Calculated properties

compound & space group & theory & result \\
\hline
tetragonal Mg$_{5}$IrAu & P4/mmm & r2SCAN & theoretical E$_{gap}$ with SO coupling 0.00 eV \\
orthorhombic ScNiGa$_{2}$ & Cmcm & r2SCAN & theoretical band gap 0.00 eV \\
Sr3Mn2TaO9 & P-3m1 & r2SCAN+U & magnetic moment per atom 0.00 Bohr magnetons per atom \\
triclinic Cs$_{2}$Sb$_{2}$O$_{5}$ & P1 & r2SCAN & nearest-neighbour bond length d(Sb–O) 1.85 Å; nearest-neighbour bond length d(Cs–O) 2.97 Å \\
ZrSe2Br2 & P-1 & r2SCAN+rVV10 shifted to the HSE06 gap & theoretical excess of the optical onset over the energy gap 0.09 eV; threshold energy for direct absorption of 10 per micrometer 3.42 eV; direct absorption coefficient at 589 nm 0.74 per μm; ideal solar conversion efficiency of a 0.5 micron thick PV cell without phonon-assisted absorption 18.4 % \\
trigonal Rb$_{3}$As$_{5}$O$_{9}$ & P31m & r2SCAN & formation energy per atom -1.52 eV per atom \\
Ni3Pd3Sn2 & Pmmm & r2SCAN & K$_{0}$ 174 GPa \\
orthorhombic Sr$_{8}$As$_{2}$P$_{3}$ & Cmmm & r2SCAN+rVV10 & formation energy per atom -1.19 eV per atom \\
hexagonal Lu$_{2}$NS & P6$_{3}$/mmc & r2SCAN & average net Bader charge per Lu atom 1.76 e; average net Bader charge per N atom -2.04 e; average net Bader charge per S atom -1.48 e \\
orthorhombic Mg$_{6}$NiCu$_{5}$ & Immm & r2SCAN & atomic volume 14.9 Å^3/atom \\
hexagonal Zr$_{3}$PdAl$_{3}$Ge$_{2}$ & P$\bar{6}$2m & r2SCAN & lightness in the CIE L*a*b* color space 77; color coordinate a* 3; yellowness (b*) 5; C* value in CIELAB color space 6 \\
triclinic (C$_{2}$H$_{6}$OS)(CH$_{2}$Cl$_{2}$) & P$\bar{1}$ & r2SCAN+rVV10 & elastic shear modulus 5.3 GPa; Young's modulus 13.6 GPa; Poisson's ratio 0.27; D$_{calc}$ 1.58 g/cm3; bulk modulus B 9.7 GPa; A$_{U}$ 2.0 \\